- single Na atom adsorbed on clean RuAl(110): rev-vdW-DF2 shortest adatom–Ru bond length at the saddle point of the hop with the lowest activation energy 2.75 angstrom, height above the topmost atom of the clean surface at the saddle point of the lowest-barrier hop 2.66 angstrom, Bader charge at the transition state of the lowest-barrier hop 0.76 e, absolute value of the Hirshfeld-projected spin moment on the adatom, easiest-hop TS 0.00 μB
- a single Sn adatom on Ru(0001): r2SCAN+rVV10 (remark: the program warned about an electronic state) shortest adatom–Ru bond length at the saddle point of the hop with the lowest activation energy 2.64 angstrom, height above the topmost atom of the clean surface at the saddle point of the lowest-barrier hop 2.23 angstrom, Bader charge at the transition state of the lowest-barrier hop 0.37 e, absolute value of the Hirshfeld-projected spin moment on the adatom, easiest-hop TS 0.00 μB
- a single Ru adatom on one layer of pseudomorphic Ru on Pt(111): PBEsol (remark: the added element's arrangement is assumed) distance to the closest Ru atom at the energetically most favorable site 2.34 angstrom, height h at the preferred adsorption site, above the top atom of the clean surface 1.46 angstrom, Bader charge in the most favourable adsorption site 0.02 e, magnitude of the Hirshfeld atomic spin population N↑ − N↓ of the adatom at the minimum-energy site 0.00 μB, hcp-hollow energy minus fcc-hollow energy -0.028 eV